Within rev-vdW-DF2//r2SCAN+rVV10, the reaction Cr(CO)6 → Cr(CO)5* + CO (neutral ligand's displacement) on SiO₂(101) surface (α-cristobalite) bearing 4.9 OH/nm² as single silanols (surface cell area 1.63 nm²) (remark: not checked against measurements) is found to have an activation energy from the adsorbed state of 1.67 eV, an E_TS relative to separated reactants of 1.26 eV, a reverse barrier from the adsorbed products of 0.60 eV and an overall kinetic barrier for reaction and desorption (largest cumulative climb between any state and a later one) of 1.67 eV.